Calculations on SnPb3SSe3 (010) (Cm) (10.6 Å film) with HSE12+SOC yield a calculated direct band gap of 1.233 eV. Calculations on Ru2ErSi2 (100) (I4/mmm) (8.3 Å film) with DFT-PBEsol yield an average nearest-neighbor distance of 2.489 angstrom, a separation of the film's two opposite outermost atomic planes of 6.234 angstrom and a min. internuclear distance of 2.323 angstrom. Calculations on a neutral oxygen interstitial (O_i) in Nb15Ta (Cmmm) (32-atom cell) with DFT-PBEsol yield an average DOS within approximately ±0.4 eV of the Fermi level of 1.167 states/eV per atom. With DFT-r2SCAN, we obtain for ZnCoY2 (Fm-3m) an E_form of -0.2 eV atom⁻¹. With DFT-r2SCAN, we obtain for a gold dopant on an iridium site (Au_Ir) (site 3 of 3) in Ir5Ca2B4 (Fmmm) (1 in 15) a cell parameter a of 5.502 angstrom, a b of 9.880 angstrom, a unit cell dimension c of 11.29 angstrom, a ⟨d⟩ from the doped site to its 4 NNs of 2.262 angstrom and a volume change per atom of 0.894 %. Calculations on AlTi3C2 (P6_3/mmc) with BEEF-vdW yield an average DOS within approximately ±0.4 eV of the Fermi level of 0.331 states/eV per atom. Calculations on Zn (R-3m) with HISS yield an average DOS within approximately ±0.4 eV of the Fermi level of 0.201 states/eV per atom. With DFT-PBEsol, we obtain for a (100) film of Fe5Rh (about 13 Å thick, with Cu for the outermost Fe) a total magnetic moment per atom of 1.7 μB/atom. Calculations on a tellurium dopant on a bismuth site (Te_Bi) in BiIn (P4/nmm) (1 in 16) with DFT (LDA) yield an average DOS within approximately ±0.4 eV of the Fermi level of 0.352 states/eV per atom. Calculations on a lead dopant on an antimony site (Pb_Sb) (next to 2 Y and 4 Zr) in ZrY2Sb3 (I4/mmm) (1 in 15) with BEEF-vdW yield an average DOS within approximately ±0.4 eV of the Fermi level of 0.401 states/eV per atom. Calculations on a neutral selenium monovacancy (V_Se) (site 2 of 2) in Y6Ge2Se3S (P-1) (36-atom cell) with DFT-PBEsol yield an average DOS within approximately ±0.4 eV of the Fermi level of 0.322 states/eV per atom. Calculations on Co4TiGe6 (100) (I-42m) (9.1 Å film) with r2SCAN+rVV10 yield a calculated band gap of 0.0 eV. Calculations on Zn3Ga2RuSc3 (P-62m) with DFT-HSE06 yield an E_form of -0.5 eV atom⁻¹. With DFT-r2SCAN, we obtain for a titanium dopant on a nickel site (Ti_Ni) in In3Ni2 (P-3m1) (1 in 12) (remark: doubtful) an energy of substitution of 1.0 eV. Calculations on Cd substituting for Al (site 2 of 6) in GaAl6NP6 (Cm) (1 in 18) with DFT-r2SCAN (remark: doubtful) yield an energy of substitution of 2.3 eV. With HSE12s, we obtain for RhHfAs (001) (Pnma) (11.3 Å film) an average DOS within approximately ±0.2 eV of the Fermi level of 0.248 states/eV per atom.